optB88-vdW//r²SCAN+rVV10 run on bare Cu(111), reaction [C4H9S]* + SiH2(NEt2)2 → NEt2* + [C4H9S]SiH2(NEt2) (SiH2(NEt2)2 = bis(diethylamino)silane) at a full inhibitor layer of butanethiol (bound by BuSH → C4H9S* + ½ H2; 6.1 per nm²), less one molecule per cell,, 1.48 nm² cell (remark: not checked against measurements; from a constrained structure, not a true saddle) finished: ETS − E(separated reactants) = 3.07 eV, Ea from the adsorbed state = 4.02 eV
transition-state theory on r²SCAN+rVV10 run on OH-terminated amorphous SiO2 (4.1 OH nm⁻²), dicarbonyl(cyclopentadienyl)(ethyl)ruthenium adsorbed on a full inhibitor layer of bis(dimethylamino)dimethylsilane (bound by SiMe2(NMe2)2 + H* → SiC4H12N* + C2H7N; 2.1 per nm²), less one molecule per cell,, 1.45 nm² cell, gas at 10 Pa (remark: not checked against measurements; one patch of a glass that a learned potential made; the reference layer relaxed to a lower form; the slab has a lower form; with estimated vibrations) finished: log10(equilibrium coverage) of the molecularly adsorbed species at 250 °C, as a fraction of sites and with reactions neglected = -7.4
r²SCAN+rVV10 run on clean (100) surface of TiN, reaction MoO2Cl2 → MoO2Cl* + Cl* at a full inhibitor layer of hexafluoroacetylacetone (enol) (bound by Hhfac → C5HO2F6* + ½ H2; 2.8 per nm²), less one molecule per cell,, 1.78 nm² cell (remark: not checked against measurements; its electronic state is in doubt) finished: ETS − E(separated reactants) = -2.35 eV, Ea from the adsorbed state = 0.62 eV, shift of the transition-state energy by the inhibitor, inhibited less uninhibited surface, each at its best site = 1.60 eV, ΔE, separated reactants → adsorbed products = -2.51 eV
transition-state theory on optB88-vdW//r²SCAN+rVV10 run on O-precovered W(110) (θ = 0.5 ML, threefold hollows, 2×1 structure), tricarbonyl(trimethylenemethane)ruthenium adsorbed on a full inhibitor layer of (dimethylamino)trimethylsilane (bound by SiMe3(NMe2) → SiC3H9* + C2H6N*; 1.2 per nm²), 1.70 nm² cell, gas at 10 Pa (remark: not checked against measurements; the inhibitors move aside, over an unknown barrier; with estimated vibrations) finished: log10(equilibrium coverage) of the molecularly adsorbed species at 250 °C, as a fraction of sites and with reactions neglected = -11.5
transition-state theory on rev-vdW-DF2//r²SCAN+rVV10 run on hydroxylated m-HfO2(-111) (2.3 terminal OH/nm², 2.3 bridging OH/nm²), MoF6 adsorbed, 1.31 nm² cell (remark: not checked against measurements; includes a rearrangement of the surface; the adsorbed molecule has a nearly broken bond; the reference surface relaxed to a lower form) finished: Arrhenius parameter Ea of molecular desorption at 250 °C = 1.91 eV, base-10 logarithm of the rate constant for desorption of the intact molecule in s⁻¹ at 150 °C = -4.0, base-10 logarithm of the rate constant for desorption of the intact molecule in s⁻¹ at 250 °C = 0.4, base-10 logarithm of the rate constant for desorption of the intact molecule in s⁻¹ at 350 °C = 3.3, base-10 logarithm of the rate constant for desorption of the intact molecule in s⁻¹ at 450 °C = 5.4
transition-state theory on optB88-vdW//r²SCAN+rVV10 run on Ru (0001), bare, TaCl5 adsorbed on a full inhibitor layer of butanethiol (bound by BuSH → C4H9S* + ½ H2; 5.7 per nm²), 1.57 nm² cell (remark: not checked against measurements; with estimated vibrations) finished: Arrhenius parameter Ea of molecular desorption at 400 °C = 0.66 eV, base-10 logarithm of the rate constant for desorption of the intact molecule in s⁻¹ at 250 °C = 10.3, base-10 logarithm of the rate constant for desorption of the intact molecule in s⁻¹ at 400 °C = 11.8, base-10 logarithm of the rate constant for desorption of the intact molecule in s⁻¹ at 550 °C = 12.6
transition-state theory on rev-vdW-DF2//r²SCAN+rVV10 run on w-CoO(0001) with a bridging OH density of 5.7 × 10¹⁴ cm⁻² (Co native oxide model), reaction HfCl4 → HfCl3* + Cl* at a full inhibitor layer of (dimethylamino)trimethylsilane (bound by SiMe3(NMe2) + H* → SiC3H9* + C2H7N; 2.8 per nm²), less one molecule per cell,, 1.40 nm² cell, gas at 10 Pa (remark: not checked against measurements; this method nearly closes the oxide's gap; with estimated vibrations) finished: activation energy of the reaction from the adsorbed state, from the local Arrhenius slope at 250 °C = 0.27 eV, log10 of the rate constant from the adsorbed state in s⁻¹ at 250 °C = 10.5, log10 of the rate constant of the reverse reaction in s⁻¹ at 250 °C = 9.3, log10 of the forward turnover frequency in s⁻¹ at 250 °C, neglecting the reverse reaction = 4.1
optB88-vdW//r²SCAN+rVV10 run on a-MoO3 surface (4.1 OH nm⁻²) representing the native oxide of molybdenum, reaction [C2H5O]* + MoO2Cl2 → Cl* + [C2H5O]MoO2Cl at a full inhibitor layer of ethanol (bound by EtOH + OH* → C2H5O* + H2O; 3.4 per nm²), less one molecule per cell,, 1.46 nm² cell (remark: not checked against measurements; in the adsorbed product the ligand only bridges to the surface; one patch of a glass that a learned potential made) finished: ΔE, separated reactants → adsorbed products = -0.71 eV